## In2GaAlAs3P in Cm, ε_biax = +1% in the (001) plane
DFT-HSE06 results
min. optical phonon freq. at Γ (imag. as negative): 56.61 cm⁻¹

## Na$_{2}$Rb$_{3}$I$_{5}$ in Immm
MACE-MPA-0 (machine-learned potential) results
V/N: 43.4 Å³/atom

## Sn$_{3}$GeO$_{8}$ in P$\bar{4}$m2, at a pressure of 2.5 GPa
DFT-r2SCAN results
V/N: 12.6 Å³/atom

## B$_{2}$NP in P3m1, biaxial ε$_{∥}$ = -1.5%, (11$\bar{2}$0) plane
MACE-MPA-0 (machine-learned potential) results
V/N: 8.9 Å³/atom

## KCs$_{2}$At$_{3}$ in P$\bar{3}$m1
DFT-PBEsol results
calculated E$_{gap}$: 3.02 eV

## MgCaBa in I4mm
DFT (LDA) results
ΔE$_{f}$: -0.04 eV/atom

## L21 AlNi$_{2}$Zr
DFT-HSE06 results
density of states N(E) averaged over approximately E$_{F}$ ± 0.2 eV: 0.613 states/eV per atom
mean carrier speed at the Fermi energy: 4.176 10⁵ m/s

## SnAl$_{2}$Ru$_{3}$ in P$\bar{3}$m1, cell parameters taken from Fe$_{3}$Al$_{2}$Sn
DFT-PBEsol results
density of states N(E) averaged over approximately E$_{F}$ ± 0.2 eV: 0.539 states/eV per atom

## Ga6P2As3Sb in P-4m2
DFT-r2SCAN results
calculated smallest direct gap: 0.911 eV

## Ag3PS4 in P-43m, +0.5% biaxial strain in the (111) plane
DFT-HSE06 results
unit-cell edge length a: 5.628 Å
mass density: 4.497 g cm⁻³
mean nearest-neighbor separation: 2.253 Å
minimum first-shell distance around Ag: 2.577 Å
maximum distance from Ag to its first-shell neighbors: 2.596 Å
strain component in the direction normal to (111): -0.564 %

## Sn$_{3}$O$_{4}$ in P2$_{1}$/c, biaxial ε$_{∥}$ = +2.4%, (100) plane
rVV10 results
energy relative to the unstrained structure: 8.015 meV per atom
average in-plane normal stress (+ tensile, − compressive): 3.000 GPa

## Sn$_{2}$Pb$_{2}$SeTe$_{3}$ in R$\bar{3}$m
MACE-MPA-0 (machine-learned potential) results
min. optical phonon freq. at Γ (imag. as negative): 24.62 cm⁻¹